DFT results

[r²SCAN+rVV10] hexagonal Lu5Pb3 [P6_3/mcm, No. 193]: largest principal plasma frequency = 2.08 eV, plasma frequency anisotropy (ωp,max − ωp,min) = 0.53 eV
[r²SCAN+rVV10] hexagonal Zr2SnN [P6_3/mmc, No. 194]: largest principal plasma frequency = 6.15 eV, plasma frequency anisotropy (ωp,max − ωp,min) = 3.03 eV